crystal	space group	case	method	remark	defect formation energy [eV]
Ge3Nb2Ti3	P6_3/mcm, hexagonal	neutral antisite Nb on the Ge sublattice (Nb(Ge)), relative to the pure elements, supercell of 32 atoms	r²SCAN	-	3.0
Ge3NiSr	I4mm, tetragonal	neutral Sr vacancy (V(Sr)), relative to the pure elements, supercell of 25 atoms	GGA-PBEsol	-	3.2
C3HfTi2	I4/mmm, tetragonal	neutral Hf vacancy (V(Hf)), relative to the pure elements, supercell of 30 atoms	mBEEF	doubtful: it includes the strain energy of another functional's geometry	9.3
VNi14Ge	P4/mmm	neutral Ge-on-Ni antisite (site 4 of 5), 32-atom cell, from the pure elements	SevenNet-0 (machine-learned potential)	-	0.2
Bi3SeTe2	P-3m1, trigonal	neutral Se vacancy (V(Se)), relative to the pure elements, supercell of 36 atoms	optB88-vdW	doubtful: it includes the strain energy of another functional's geometry	2.1
BaSr2Mg	C2/m	neutral C interstitial, 32-atom cell, from the pure elements	HSE	doubtful: it includes the strain energy of another functional's geometry	1.7
MgZr3	P4/mmm, tetragonal	neutral Zr vacancy (V(Zr)) (next to 4 Mg and 8 Zr), in the magnesium-rich limit, using a cell of 36 atoms	rSCAN	doubtful: it includes the strain energy of another functional's geometry	2.0
AlBGaN3	Cc, monoclinic	neutral B vacancy (V(B)), relative to the pure elements, supercell of 36 atoms	r2SCAN+rVV10	doubtful: the cell, or its vacuum, may be too small for this result	7.8
C4HfMoZr2	R3m, rhombohedral	neutral antisite Zr on the Hf sublattice (Zr(Hf)), relative to the pure elements, supercell of 32 atoms	r2SCAN-L	doubtful: it includes the strain energy of another functional's geometry	0.1
MoPt4Ni3	C2/m	neutral Ni vacancy (next to 4 Mo and 8 Pt), 32-atom cell, from the pure elements	r²SCAN	-	1.2
AlN2Sc	P4mm, tetragonal	neutral Al vacancy (V(Al)) (site 1 of 3), relative to the pure elements, supercell of 48 atoms	MACE-MPA-0+D3(BJ) (machine-learned potential)	-	6.0
As2CuNiSr2	P-6m2, hexagonal	neutral As vacancy (V(As)) (next to 3 Ni), relative to the pure elements, supercell of 24 atoms	DFT-LDA	doubtful: it includes the strain energy of another functional's geometry	4.4
Y3MoC3	Cmcm	neutral C vacancy (site 2 of 2), 28-atom cell, from the pure elements	HSE	doubtful: it includes the strain energy of another functional's geometry	1.6
Fe9Hf2Sc	R-3m, rhombohedral	neutral Hf vacancy (V(Hf)), relative to the pure elements, supercell of 36 atoms	PET-OMat-S (machine-learned potential)	-	3.7
Sc3SiSe2	C2/c	neutral Sc vacancy (site 2 of 2), 36-atom cell, from the pure elements	r²SCAN	doubtful	2.8
As2Ga5NP2	Imm2, orthorhombic	neutral Ga vacancy (V(Ga)) (next to 1 As and 3 P), relative to the pure elements, supercell of 30 atoms	SOGGA	doubtful: it includes the strain energy of another functional's geometry	3.0